Within optB88-vdW, the point defect Sb$_\text{Mg}$ (site 1 of 2) in ordered Mg$_{0.5}$Hg$_{0.25}$Zn$_{0.25}$O in Pmmm (25% Sb-doped, under +1% (100) epitaxial strain) is found to have an average DOS within approximately ±0.4 eV of the Fermi level of 0.135 states/eV per atom.

Within LAK, the point defect S$_\text{N}$ (next to 3 Ta and 3 V) in TaNbVN$_{3}$ in P3m1 (1 in every 12 substituted) is found to have an average DOS within approximately ±0.4 eV of the Fermi level of 0.144 states/eV per atom.

Within PBEsol, the point defect V$_\text{Al}^{0}$ (next to 6 Al and 6 Co) in Co$_{2}$Al$_{5}$ in P6$_{3}$/mmc (28-site supercell) is found to have an average DOS within approximately ±0.4 eV of the Fermi level of 0.432 states/eV per atom.

The point defect B$_\text{C}$ (next to 6 V) in V$_{3}$WC$_{4}$ in Pm-3m (12.5% B-doped) was studied in RPBE, where its average DOS within approximately ±0.4 eV of the Fermi level equals 0.495 states/eV per atom.

Within r²SCAN, TaMoN$_{2}$ in P6$_{3}$/mmc is found to have an average DOS within approximately ±0.4 eV of the Fermi level of 0.267 states/eV per atom.

Ni$_{8}$Ag$_{2}$Cu$_{2}$SnSb$_{3}$ in I4/mmm was studied in PBE, where its average DOS within approximately ±0.4 eV of the Fermi level equals 0.542 states/eV per atom.

Within r²SCAN, the point defect C$_\text{N}$ (next to 2 Ta and 4 W) in TaW$_{2}$MoN$_{4}$ in Amm2 (12.5% C-doped) is found to have an average DOS within approximately ±0.4 eV of the Fermi level of 0.390 states/eV per atom.

Within PBE, Sc in Fm-3m is found to have an average DOS within approximately ±0.4 eV of the Fermi level of 1.907 states/eV per atom.

The point defect Ni$_\text{Cu}$ in Li$_{2}$CuSn in F-43m (12.5% Ni-doped) was studied in LDA, where its average DOS within approximately ±0.4 eV of the Fermi level equals 0.272 states/eV per atom.

Hg$_{2}$Ba$_{4}$CoCuO$_{8}$ in I4/mmm was studied in PBEsol, where its average DOS within approximately ±0.4 eV of the Fermi level equals 0.383 states/eV per atom, its spin polarisation in the vicinity of the Fermi level equals -62.01 %, its largest on-site spin moment equals 1.560 μ_B and its mixing enthalpy with respect to P4/mmm HgBa$_{2}$CuO$_{4}$ and P4/mmm HgBa$_{2}$CoO$_{4}$ equals 12.46 meV atom⁻¹.

A neutral C vacancy (site 2 of 2) in W2C in P-31m (27-atom cell) was studied in PBE, where its average DOS within approximately ±0.4 eV of the Fermi level equals 0.510 states/eV per atom.

CoAu in P4/mmm was studied in PBEsol, where its average DOS within approximately ±0.4 eV of the Fermi level equals 1.294 states/eV per atom, its spin polarisation in the vicinity of the Fermi level equals -77.54 %, its largest on-site spin moment equals 1.708 μ_B and its mixing enthalpy (reference states: Au and Co, both in space group Fm-3m) equals 249.7 meV atom⁻¹.

The point defect H$_\text{i}^{0}$ in Ca$_{3}$ZnCu$_{2}$O$_{6}$ in P2/m (24-site supercell) was studied in PBE (remark: doubtful), where its average DOS within approximately ±0.4 eV of the Fermi level equals 0.161 states/eV per atom.

The point defect Zr$_\text{V}^{0}$ in Zr$_{2}$VN$_{3}$ in P-3m1 (24-site supercell) was studied in PBEsol (remark: doubtful), where its average DOS within approximately ±0.4 eV of the Fermi level equals 0.440 states/eV per atom.

Within PBE+D2, Ti$_{3}$Co$_{3}$Ge$_{2}$Si in P3 (remark: doubtful: the average over energy may be far from the value at the Fermi level itself, and can even change the other way) is found to have an average DOS within approximately ±0.4 eV of the Fermi level of 0.737 states/eV per atom.

Within PBE, the point defect As$_\text{S}$ (site 1 of 4) in ordered Na$_{0.5}$Li$_{0.5}$MnS$_{2}$ in Pmm2 (6.25% As-doped) (remark: not the ground state; doubtful) is found to have an average DOS within approximately ±0.4 eV of the Fermi level of 0.332 states/eV per atom and a spin polarisation in the vicinity of the Fermi level of 33.82 %.